compound	case	functional	remark	stable charge with the Fermi level at the VBM of amorphous La2O3 [e]	stable charge with the Fermi level at the CBM of amorphous La2O3 [e]
interstitial H atom in the vicinity of the a-La2O3/a-HfO2 interface	0.1 Å from interface 1 in a-La2O3, bonded to 1 O for q = +1 and to 1 Hf + 2 La for q = -1	HISS	one site in one model; shallow levels aren't counted	1	-1